First-principles data

the reaction Hf(N(CH3)2)4(NH)* → Hf(N(CH3)2)3(NH)* + N(CH3)2* on Hf/N-terminated HfN(100) | RPBE//rev-vdW-DF2 | activation energy (E_a) relative to the adsorbed reactant state: 0.46 eV
elementary step cyclo[C(CH2CH3)CH2CH2CH2CH]* → cyclo[C(CH2CH3)CH2CH2CHCH]* + H* on the Co/Si-terminated CoSi2(110) surface | r2SCAN+rVV10//rev-vdW-DF2 (remark: the same calculation in rev-vdW-DF2 missed its lab check) | activation energy (E_a) relative to the adsorbed reactant state: 0.71 eV | transition-state energy relative to the gas-phase reactant: -0.65 eV
splitting of chemisorbed CH2CNH into adsorbed CH2CN and a hydrogen adatom on Al-terminated NiAl(100) | optB88-vdW//rev-vdW-DF2 (remark: the same calculation in rev-vdW-DF2 missed its lab check) | activation energy (E_a) relative to the adsorbed reactant state: 1.32 eV | transition-state energy relative to the gas-phase reactant: -2.14 eV
the reaction Rh(acac)(CO)2* → Rh(CO)2* + acac* on Rh(211) precovered with 4.5 Si per nm², 1.78 nm² cell, acac: acetylacetonate | r2SCAN+rVV10//rev-vdW-DF2 (remark: the same calculation in rev-vdW-DF2 missed its lab check on clean surfaces' barriers; the saddle has no imaginary mode on a rigid slab; an earlier saddle may be higher; the slab's lower magnetic state isn't used) | activation energy (E_a) relative to the adsorbed reactant state: 0.88 eV | transition-state energy relative to the gas-phase reactant: -3.44 eV | ΔΔE_TS (covered − clean, each vs. gas phase): 0.98 eV
splitting of adsorbed CN into C and N adatoms on Ni/Si-terminated NiSi(111) | r2SCAN+rVV10//rev-vdW-DF2 (remark: the same calculation in rev-vdW-DF2 missed its lab check) | activation energy (E_a) relative to the adsorbed reactant state: 1.59 eV
reaction MoCp2Cl2* → Mo(cyclo[CCHCHCHCH])CpCl2* + H* on Mo(110) precovered with 6.8 Cl per nm², 1.75 nm² cell | optB88-vdW//rev-vdW-DF2 (remark: the same calculation in rev-vdW-DF2 missed its lab check on clean surfaces' barriers; an adsorbed state may be short-lived) | activation energy (E_a) relative to the adsorbed reactant state: 0.78 eV
splitting of chemisorbed AlClI2 into adsorbed AlI2 and a chlorine adatom on Al-terminated Ni2Al3(10-11) | r2SCAN+rVV10//rev-vdW-DF2 (remark: the same calculation in rev-vdW-DF2 missed its lab check) | activation energy (E_a) relative to the adsorbed reactant state: 0.50 eV | transition-state energy relative to the gas-phase reactant: -2.44 eV
surface reaction RuCl2(CO)3_ads → RuCl(CO)3_ads + Cl_ads on Ru(0001) with 3.9 × 10¹⁴ cm⁻² of preadsorbed C2H5, 1.02 nm² cell | r2SCAN+rVV10//rev-vdW-DF2 (remark: the same calculation in rev-vdW-DF2 missed its lab check on clean surfaces' barriers; the saddle has no imaginary mode on a rigid slab; the layer rearranges into a higher form than its reference, and a lower one may exist) | activation energy (E_a) relative to the adsorbed reactant state: 0.34 eV | transition-state energy relative to the gas-phase reactant: -4.40 eV | ΔΔE_TS (covered − clean, each vs. gas phase): 0.96 eV